First-principles data

TiSi<sub>2</sub> (Fddd, No. 70), random distribution of titanium vacancies, 6.2 per 100 lattice sites, or 19% of the Ti sites
functional: GGA-PBEsol
shortest Ti–Ti distance: 3.03 angstrom
closest Ti···Si contact: 2.46 angstrom
shortest Si–Si distance: 2.42 angstrom

TiSi (Pnma, No. 62), randomly distributed substitutional Si on Ti sites, 6.2 per 100 lattice sites, or 12% of the Ti sites
functional: GGA-PBEsol
remark: many defects may have changed form on relaxing
shortest Ti–Ti distance: 3.03 angstrom
closest Ti···Si contact: 2.46 angstrom
shortest Si–Si distance: 2.26 angstrom